Simulation summary

| Compound | Symmetry | Case | Functional | Remark | Result |
|---|---|---|---|---|---|
| SnZrBa4O8 | No. 65 | - | HSE06+BSE | - | 589 nm refractive index with excitonic contributions included 2.136 |
| Au3AgCa4P4 | No. 44 | - | PET-MAD-S 1.6 (machine-learned potential) | - | bulk elastic modulus 69 GPa |
| AlMoTi4 | No. 123 | on the lattice of V4MoAl | DFT-PBEsol | - | mean density of states in a window of roughly ±0.2 eV centred on EF 1.127 states/eV per atom; free-carrier plasma energy averaged over all directions 5.039 eV; intraband plasma frequency ωp (E ∥ ab) 6.029 eV; direction-averaged resistivity scaling figure of merit (ρ0λ) 7.091 10⁻¹⁶ Ω m²; ρ0λ within the basal plane 5.031 10⁻¹⁶ Ω m²; ρλ product along [001] 39.08 10⁻¹⁶ Ω m² |
| AuTa4 | No. 69 | -1% biaxial strain in the (010) plane | EAM (force field) | doubtful: it relaxed to a cell whose proportions differ from the given one's by over 8%; without LO-TO splitting | highest-frequency Γ mode without LO–TO splitting 170 cm⁻¹ |
| SnHgPb2S4 | No. 25 | - | SCAN | doubtful: it includes the strain energy of another functional's geometry | ΔHf -0.40 eV atom⁻¹ |
| MgSrSe2 | No. 166 | - | DFT-PBEsol | - | ε(0) 14.2 |
| GaIn5Rh4Ru2 | No. 107 | +1% uniaxial strain along [110] | r²SCAN+rVV10 | - | volume per atom 15.8 A^3/atom |
| Zn3CdMgSe5 | No. 160 | - | BLYP | - | volume per atom 27.1 A^3/atom |
| BiAlZnTe | No. 160 | - | LC-ωPBE | - | theoretical minimum direct energy gap 5.146 eV |
| TiHf2Mg | No. 123 | - | DFT-PBEsol | - | lowest optical phonon frequency at Γ (imaginary shown as negative) 80.42 cm⁻¹ |
| MgCuInTeS2 | Cm | - | DFT-r2SCAN | - | theoretical bandgap 0.20 eV |
| Au2AsPO8 | No. 5 | +1.2% uniaxial strain along [010] | DFT-PBEsol | - | lowest optical phonon frequency at Γ (imaginary shown as negative) 87.60 cm⁻¹; orientationally averaged electronic relative permittivity εr,∞ 4.140; directionally averaged long-wavelength refractive index 2.035 |